Calculated properties

A-La2O3(10-11) surface, 8.9 Å slab
functional: PBEsol+D3
remark: doubtful: the pseudopotential, basis or grid may have caused an error
theoretical bandgap: 2.23 eV
lab value: bulk La2O3 (P-3m1): band gap = 5.4 eV

Ag8Al4Y in C2/m, monoclinic
functional: GGA-PBEsol
mean density of states in a window of roughly ±0.4 eV centred on EF: 0.343 states/eV per atom

CsVSe3 in C2221, (110) surface, 6.5 Å film
functional: HSE
remark: doubtful: it includes the strain energy of another functional's geometry
surface energy σ: 0.10 J/m2

Sb2Sr(010) surface in P21/m, monoclinic, 13.0 Å slab
functional: r²SCAN
mean density of states in a window of roughly ±0.2 eV centred on EF: 0.387 states/eV per atom

Ge9Si7 in R3m, rhombohedral, neutral missing Ge atom (V_{Ge}) (site 5 of 9), 48-atom supercell
functional: r2SCAN+rVV10
theoretical ε(lowest unoccupied) − ε(highest occupied): 0.000 eV

Al6CuPt in Pmmm, orthorhombic, neutral missing Cu atom (V_{Cu}), relative to the pure elements, supercell of 32 atoms
functional: MS2
remark: doubtful: it includes the strain energy of another functional's geometry
ΔEf: 0.79 eV

N2YZr in R-3m, rhombohedral, Nb substitutional on Zr (Nb_{Zr}), 1 of 7 replaced
functional: SevenNet-l3i5 (machine-learned potential)
substitution energy E_sub: 1.65 eV

HgCr2O4 in I41/amd, neutral H interstitial, 28-atom cell
functional: HSE
theoretical largest spacing between adjacent energy levels near the Fermi level: 2.229 eV
theoretical ε(lowest unoccupied) − ε(highest occupied): 0.000 eV

CoGaRuZr in F-43m, cubic
functional: PET-OMat-S (machine-learned potential)
B0: 179 GPa

B2CaLaNi6Pt2 in P6/mmm, hexagonal, neutral B-on-Pt antisite defect (B_{Pt}), relative to the pure elements, supercell of 36 atoms
functional: GGA-PBEsol
ΔEf: 2.18 eV

Y3Rh2AgIn3 in P31m, neutral Rh-on-Y antisite, 27-atom cell, from the pure elements
functional: r²SCAN
ΔEf: 2.34 eV

Co2Fe3Ni(110) surface in P4mm, tetragonal, 6.9 Å slab
functional: GGA-PBEsol
mean density of states in a window of roughly ±0.2 eV centred on EF: 1.169 states/eV per atom
spin polarization P close to the Fermi level: -54.05 %
largest atomic spin magnetic moment: 2.904 Bohr magnetons

La4Sc in I4/mmm
functional: rMS-RPBEl
mean density of states in a window of roughly ±0.2 eV centred on EF: 1.474 states/eV per atom

SnGeSi10 in P3m1
functional: GFN1-xTB (tight binding)
theoretical ε(lowest unoccupied) − ε(highest occupied): 0.101 eV

Ru5V3(100) surface in Pbam, orthorhombic, 5.2 Å slab
functional: MACE-MPA-0 (machine-learned potential)
surface energy σ: 2.66 J/m2

Ru2Co5Cu5 in P3m1
functional: PET-OMat-S (machine-learned potential)
elastic constant C44: 61.34 GPa
Poisson's ratio νH in the Hill approximation: 0.308

CoLaSb2(101) surface in P4/nmm, tetragonal, 11.9 Å slab
functional: GGA-PBEsol
net magnetic moment μ: 0.12 Bohr magnetons per atom

C2CrTa(110) surface in P4/mmm, tetragonal, 10.8 Å slab
functional: r2SCAN+SOC
mean density of states in a window of roughly ±0.2 eV centred on EF: 0.364 states/eV per atom
largest atomic spin magnetic moment: 2.632 Bohr magnetons
largest orbital moment magnitude on any atom: 0.016 Bohr magnetons

Ti2NbMo3 in C2, Hf substituting for Mo (next to 6 Mo, 4 Nb and 4 Ti), 1 in 12
functional: LDA
mean density of states in a window of roughly ±0.4 eV centred on EF: 1.046 states/eV per atom

AsCuGeSe(11-20) surface in R3m, rhombohedral, 3.9 Å slab
functional: HSE
VBM depth below vacuum: 5.71 eV

BiIn2Te in R-3m, rhombohedral
functional: r²SCAN
a-axis length: 4.379 Å
unit cell dimension c: 21.97 Å

MoIr6Ga in P4/mmm
functional: vdW-DF-cx
remark: doubtful: it includes the strain energy of another functional's geometry
formation energy from the elements: -0.28 eV per atom

Ge4S2SeTe(11-20) surface in R3m, rhombohedral, 5.9 Å slab
functional: r²SCAN
surface energy σ: 0.29 J/m2

Mg3Au2Ag2 in R-3m
functional: GGA-PBEsol
average volume per atom: 17.4 Å³/atom